| formula | space group | system | theory | remark | result |
|---|---|---|---|---|---|
| Ni_i in amorphous Al₂SiO₅ | - | q = -1, average of the lowest-energy sites of the cells | r2SCAN | a learned potential made the glass | Bader charge of Ni 0.15 e; total spin magnetic moment 1 μB |
| GaN | P6₃mc | N recoil, wurtzite phase, 20.6 eV PKA bonded to 4 Ga, 192 atoms, T = 0 K, launched ~3° off [101̄0] and 59° off the vector to a bonded neighbor, aimed to miss the Ga atom 3.7 Å ahead by 0.5 Å, one MD run | HSE06 on r2SCAN geometries | not checked against measurements | excess potential energy ΔE_pot over the pristine lattice at the trajectory's highest-energy snapshot 16.70 eV |
| hydroxylated α-cristobalite SiO₂(101) (single silanols, 4.9 OH/nm²) | - | V atom (in C4H13N2OV; bonded to 2 N and O, and to O of the surface) of the adsorbed product of the step O-V(NMe2)3* + H2O → O-V(NMe2)2(OH)* + HNMe2 (earlier: V(NMe2)4 binds at O-H and loses NMe2 as HNMe2), surface coverage 0.61 nm⁻² | r2SCAN on r2SCAN+rVV10 geometries | the product may have lower forms | ground-state q_Bader(V) 1.94 e; site-resolved V spin moment in the electronic ground state 1.08 μB |
| amorphous ternary oxide containing indium and gallium in a mole ratio of 1 to 2 | - | O atom (bonded to 2 In and 2 Ga; 3.83 Å from the defect) at an O vacancy (charge 0; the missing O was bonded to 3 In and 1 Ga; nearest metals Ga at 1.8 Å, In at 2.0 Å, In at 2.0 Å, In at 2.8 Å and In at 3.6 Å) | LAK on r2SCAN geometries | such values missed their lab check; a learned potential made the glass | ¹⁷O C_Q 3.63 MHz |